{"formula": "MnCs₃Br₅", "sg": "I4/mcm, no. 140", "xc": "r2SCAN+U+rVV10", "formation energy [eV per atom]": -1.81}
{"formula": "SnAl₂As₂", "sg": "P3m1, no. 156", "xc": "r2SCAN+rVV10", "formation energy [eV per atom]": -0.45}
{"formula": "KCs₅AsI₃", "sg": "P4/nmm, no. 129", "xc": "r2SCAN+rVV10", "formation energy [eV per atom]": -1.24}
{"formula": "CrPa₂Si₂", "sg": "C2/m, no. 12", "case": "spin-restricted", "xc": "DFT-r2SCAN", "formation energy [eV per atom]": -0.34}